Calculated properties

r2SCAN+rVV10 predicts that Hf₀.₇₅Zr₀.₂₅O₂ in the tetragonal P42/nmc structure with Mg replacing 6.25% of the cations, charge-balanced by vacancies on 3.12% of the O sites (zero stress, one Hf₂₃Zr₇Mg₂O₆₂ special quasirandom structure (SQS)) (remark: the tetragonal cell is distorted, and is tetragonal only on average) has a volume per cation site of 33.00 Å³.